Calculated properties

TaRuCN (R3m), on the lattice of TaTiCN
functional: DFT (PBEsol)
avg. NN distance rNN: 2.029 angstrom
average distance from the Ru site to its 6 nearest neighbors: 2.207 angstrom

orthorhombic BrCd4PTe2 (Pmm2), +2.4% uniaxial strain along [100], other dimensions held
functional: DFT (PBE)
avg. NN distance rNN: 2.671 angstrom
shortest Te–X distance (X in the first shell): 2.787 angstrom
longest center-to-vertex distance in the Te coordination polyhedron: 2.994 angstrom

GeSb2S4 (R3m), +4.5% uniaxial strain along [11-20], other dimensions held
functional: rev-vdW-DF2
avg. NN distance rNN: 2.649 angstrom
shortest S–X distance (X in the first shell): 2.500 angstrom
longest center-to-vertex distance in the S coordination polyhedron: 2.943 angstrom

orthorhombic AlAsBN (Pmc21), on the lattice of BAlNP
functional: DFT (PBEsol)
avg. NN distance rNN: 1.768 angstrom
average distance from the As site to its 2 nearest neighbors: 2.082 angstrom

Zr3Cl4F2, sheet, +1.5% uniaxial strain in its plane, at right angles to a shortest lattice vector, other dimensions held
functional: DFT (PBEsol)
avg. NN distance rNN: 2.390 angstrom
thickness between the outermost atoms: 3.545 angstrom
shortest Cl–X distance (X in the first shell): 2.573 angstrom
longest center-to-vertex distance in the Cl coordination polyhedron: 2.591 angstrom

rhombohedral Al2C3Zr5 (R-3m), -4.5% biaxial strain in the (0001) plane, other dimensions held
functional: DFT (PBEsol)
avg. NN distance rNN: 2.365 angstrom
shortest Zr–X distance (X in the first shell): 2.189 angstrom
longest center-to-vertex distance in the Zr coordination polyhedron: 2.301 angstrom

tetragonal CuFPSn (P4/mmm), +3% shear strain between [001] and [100]
functional: DFT (PBE)
avg. NN distance rNN: 2.264 angstrom
shortest Sn–X distance (X in the first shell): 2.264 angstrom
longest center-to-vertex distance in the Sn coordination polyhedron: 2.264 angstrom

orthorhombic NbSi4Ti (Amm2), +3% uniaxial strain along [001], other dimensions held
functional: DFT (PBEsol)
avg. NN distance rNN: 2.510 angstrom
shortest Ti–X distance (X in the first shell): 2.579 angstrom
longest center-to-vertex distance in the Ti coordination polyhedron: 2.834 angstrom

monoclinic Ge2SeSn2Te3 (Cm), -3% uniaxial strain along [001], other dimensions held
functional: DFT (PBE)
avg. NN distance rNN: 2.884 angstrom
shortest Ge–X distance (X in the first shell): 2.858 angstrom
longest center-to-vertex distance in the Ge coordination polyhedron: 3.280 angstrom

Hf3ZrSe8, sheet, +2.25% biaxial strain in its plane
functional: DFT (PBE)
avg. NN distance rNN: 2.704 angstrom
thickness between the outermost atoms: 3.076 angstrom
shortest Hf–X distance (X in the first shell): 2.702 angstrom
longest center-to-vertex distance in the Hf coordination polyhedron: 2.706 angstrom

AuCuSn2 (Pnnm), +2% uniaxial strain along [001], other dimensions held
functional: DFT (PBE)
avg. NN distance rNN: 2.736 angstrom
shortest Au–X distance (X in the first shell): 2.665 angstrom
longest center-to-vertex distance in the Au coordination polyhedron: 2.893 angstrom

monoclinic ordered W0.8Mo0.2N (Cm), +2% uniaxial strain along [100], other dimensions held
functional: DFT (PBE)
avg. NN distance rNN: 2.186 angstrom
shortest W–X distance (X in the first shell): 2.152 angstrom
longest center-to-vertex distance in the W coordination polyhedron: 2.259 angstrom

monoclinic Ge3Ni2Pt2Si (Pm), +1.12% shear strain between [001] and [010]
functional: DFT (PBEsol)
avg. NN distance rNN: 2.376 angstrom
shortest Ni–X distance (X in the first shell): 2.336 angstrom
longest center-to-vertex distance in the Ni coordination polyhedron: 3.029 angstrom

monoclinic Al5CuNi2Ru2 (P2/m), +2.4% uniaxial strain along [001], other dimensions held
functional: DFT (PBEsol)
avg. NN distance rNN: 2.533 angstrom
shortest Al–X distance (X in the first shell): 2.499 angstrom
longest center-to-vertex distance in the Al coordination polyhedron: 3.166 angstrom

monoclinic GePd2Pt2Si3 (Pm), +1.5% shear strain between [100] and [010]
functional: r2SCAN meta-GGA
avg. NN distance rNN: 2.437 angstrom
shortest Pd–X distance (X in the first shell): 2.431 angstrom
longest center-to-vertex distance in the Pd coordination polyhedron: 2.993 angstrom

tetragonal Cu2GaInSe4 (I-4), +3% biaxial strain in the (001) plane, other dimensions held
functional: DFT (PBE)
avg. NN distance rNN: 2.522 angstrom
shortest Se–X distance (X in the first shell): 2.491 angstrom
longest center-to-vertex distance in the Se coordination polyhedron: 2.684 angstrom